Calculated properties

an antiparallel bilayer of boron phosphide on WS2 with its upper layer shifted 1/6 of the cell's long diagonal from AbA Ac stacking, sites lettered from the bottom, anions in capitals, strained to a common lattice, AbA Ba is at 1/3 by r2SCAN+rVV10 (remark: not checked against measurements) -> energy relative to AbA Ba stacking 11.69 meV per unit cell, interlayer spacing between the facing atomic planes 3.658 Å, electrostatic potential step (vacuum above minus below) 82.9 mV
antiparallel bilayer of boron phosphide on MoS2 midway between AbA Ba and AbA Cb stacking, stacking order: bottom → top, anions: uppercase, in-plane lattices: strained to match by rev-vdW-DF2 in Quantum ESPRESSO on VASP's geometries (remark: not checked against measurements; sensitive to the choice of valence shells) -> energy relative to AbA Ba stacking -5.47 meV per unit cell